Computed values

1. Hf3B2C2 (No. 166): DFT (r2SCAN) net magnetic moment μ 0.00 μB per atom
2. YAl2Si2 (P-3m1): r2SCAN+rVV10 net magnetic moment μ 0.00 μB per atom
3. CsHgScS3 (P21/m): r2SCAN+rVV10 net magnetic moment μ 0.00 μB per atom
4. Mg3ZnTe4 (I-42m): r2SCAN+rVV10 net magnetic moment μ 0.00 μB per atom
5. ScTiAl6 intermetallic (No. 123): DFT (PBEsol) net magnetic moment μ 0.00 μB per atom
6. RbHgSb (rubidium mercury antimonide) (No. 194): optB86b-vdW net magnetic moment μ 0.00 μB per atom
7. D023 HfAl3 (I4/mmm): DFT (PBEsol) net magnetic moment μ 0.00 μB per atom
8. Lu4PNCl4 (P-3m1): r2SCAN+rVV10 net magnetic moment μ 0.00 μB per atom